We ran rev-vdW-DF2//r²SCAN+rVV10 on the reaction AsH3(g) + Cl* → AsH2* + HCl(g) (exchange with a surface group; the molecule's H atom bonds to the surface group's Cl atom, and the rest of the molecule stays on the surface) at a surface In atom at the trench's edge on otherwise clean InAs(001)-β2(2×4) surface (with an H-terminated As neighbour, 2.96 nm² supercell) (remark: not checked against measurements; the barrier may be largely the molecule's release from another site) and found that its activation barrier relative to the adsorbed state is 1.25 eV, its apparent barrier referenced to separated reactants is 0.76 eV and its reverse barrier height with respect to the products in their adsorbed state is 0.75 eV.

When Si substituting for Hf at the (101) twin boundary in monoclinic HfO2 (charge 0, one solute atom per 0.82 nm²) is calculated with DD-PBE0 (remark: not checked against measurements), the impurity segregation energy at the most favourable site with respect to a substitutional lattice site in bulk HfO₂ (negative = exothermic) is -1.16 eV.

When the (Ge(La)–Al(La)) defect complex in A-La₂O₃ (charge -1, C1 but nearly Cs symmetry, local vibrational mode: the 3rd highest of 4, mainly a stretch of O-Al) is calculated with DFT-r2SCAN (remark: its lab check passed, but had no case like this), the harmonic vibrational wavenumber is 652 1/cm.

We ran ωB97M-V/C-PCM//B3LYP-D4 on the aqueous cleavage of the Si-Si bond of Si(OH)3-SiH2PH2 (a cluster model of phosphorus-doped silicon) by HF (1 M etchant, 3 more waters treated explicitly, associative channel) (remark: this method missed its lab check; the change with temperature is unreliable) and found that its log10 k (Eyring, per bond, k in s⁻¹, 80 °C, 1 M etchant) is -0.6.

We ran RPBE//r²SCAN+rVV10 on the reaction In(SCH3)* + CH3SH(g) → In(SCH3)2* + H* (on O) at a top In atom (originally bonded to 5 O) on clean (111) surface of bixbyite In₂O₃ (surface unit cell of 1.78 nm²) (remark: not checked against measurements; a state may be metastable) and found that its reaction energy of the ligand uptake step is 0.09 eV.

We ran LAK on r²SCAN geometries on a Zn atom (bonded to 4 O; 3.58 Å from the defect) at an O vacancy (charge +2; the missing O was bonded to 2 In and 2 Zn; nearest metals In at 2.1 Å, In at 2.2 Å, Zn at 2.4 Å, Zn at 2.7 Å and Zn at 3.3 Å) in In-Zn-O in the amorphous phase (In:Zn at. ratio 1:1) (remark: such values missed their lab check; a learned potential made the glass) and found that its ⁶⁷Zn NQCC (C_Q) is 25.0 MHz.

We ran HSE06 on r²SCAN geometries on an O atom (bonded to 1 In and 2 Ga; 3.53 Å from the defect) at interstitial H (charge -1; as a hydroxyl; nearest metals Ga at 2.3 Å, Ga at 2.7 Å, Ga at 2.7 Å, Ga at 2.7 Å and In at 2.8 Å) in In-Ga-O in the amorphous phase (In:Ga at. ratio 1:5) (remark: such values missed their lab check; a learned potential made the glass; metals trap two of the electrons, and in HSE06 such forms are almost never as stable as charge +1; includes a lasting rearrangement of the glass) and found that its C_Q(¹⁷O) is 6.00 MHz.

We ran HSE06 on r²SCAN geometries on an In atom (neighbours O at 2.10, 2.13, 2.16, 2.17 and 2.47 Å; nearest metal Ga at 2.96 Å; 2.15 Å from the defect) with the most spin in its sphere at an O vacancy with one H 2.9 Å away (charge 0; as H on metal; the missing O was bonded to 3 In and 1 Ga; the metals nearest to the vacant site are In at 1.8 Å, In at 2.2 Å, Ga at 2.2 Å, In at 3.4 Å and In at 3.6 Å) in a-InGaZnO₄ (remark: a learned potential made the glass; it may ionize in a larger cell; this form is never the stable one in HSE06) and found that its local s spin magnetization inside the PAW sphere is 0.070 electrons, its α minus β p-electron population in the atom's PAW sphere is 0.045 electrons and its net spin of d character in the atom's projector augmented-wave sphere is 0.012 electrons.

When the point defect Agᵢ in wurtzite InN in P6₃mc is calculated with r²SCAN with HSE06 band edges + a hydrogenic model with r²SCAN's band mass (remark: an unsure finite-size correction; a lower state may be missing; less sure for a partly filled d or f shell; this method missed its lab check), the (1+/0) charge transition level above the VBM is 0.67 eV and the (1+/0) charge transition level below the CBM is 0.01 eV.

We ran r²SCAN+rVV10//rev-vdW-DF2 on the step in which adsorbed CH₃CCH and adsorbed O react to give adsorbed CH₂CCH and adsorbed OH on Ir(100) (remark: not checked against measurements) and found that its surface reaction energy ΔE, each adsorbate in its own cell is -0.30 eV.

When Ru on Bi's site in Aurivillius-phase SrBi2Ta2O9 in Cmc21 is calculated with r²SCAN with HSE06 band edges (remark: the carriers may be the host's own; a charge may not be stable; a further charge may be stable), the highest stable charge state is 5 e.

When C on O's site next to Zn on Al's site in α-Al2O3 in R-3c (charge +2, spin 1/2, about C1 symmetry, nucleus: Zn with 3 O at 1.85 to 2.13 Å and 1 C at 2.11 Å, part of the defect, 2.11 Å from the atom with the most spin) is calculated with r²SCAN on HSE06 geometries (remark: the isotropic part lacks core polarization), the a_iso(⁶⁷Zn) is 44.6 MHz and the axial component (A∥ − A_iso)/2 of the ⁶⁷Zn hyperfine tensor is 5.01 MHz.

We ran r²SCAN on HSE06 geometries on the (V(N)–Y(Al)) defect complex in wurtzite AlN (charge -2, spin 1/2, about Cs symmetry, nucleus: Al with 3 N at 1.93 to 1.98 Å, 2.8 Å from the atom with the most spin) and found that its e²qQ/h of ²⁷Al is -9.97 MHz and its integrated spin magnetization in the atom's Voronoi volume is 0.071 electrons.

When a shorted ZrO₂-based FeCAP (Pca21 phase, (001) orientation) with CoSi₂(001) electrodes terminated by silicon (8 cation layers thick, fluorite-type CoSi₂ strained to match the film, abrupt interfaces, single domain, polarization relative to cubic fluorite) is calculated with PBEsol on r²SCAN+rVV10 geometries (remark: not checked against measurements), the out-of-plane internal field E_int in the film (positive if parallel to the polarization) is 0.4 MV/cm.

When an O atom (bonded to Ru) of intact adsorbed RuO4 on clean Pd(111) (adsorbed at an areal density of 0.95/nm²) is calculated with r²SCAN+rVV10, the O–Ru bond length is 1.69 angstrom and the z − z(top heavy atom of the adsorbate-free surface) is 4.4 angstrom.

When an O atom (bonded to 2 Si at 1.63 Å and 1 La at 2.71 Å; bonded to the added La; 4.5 Å into the amorphous SiO2 from the electrode's outer plane) at La on Si's site (3.0 Å into the amorphous SiO2 from the electrode's outer plane) in a stack of amorphous SiO2 between W(110) electrodes with 1.8 more O per nm² is calculated with LAK ΔSCF on r²SCAN geometries (remark: atoms' shifts narrowly missed their lab check; one small model of the interface; the stack has a lower, rebuilt form; includes a wider rearrangement of the stack; atoms move off their sites; the shift's zero is unsure by a few tenths of an eV), the O 1s BE shift (reference: mean peak position in defect-free amorphous SiO₂, 3–5.5 Å from the metal) is 0.86 eV.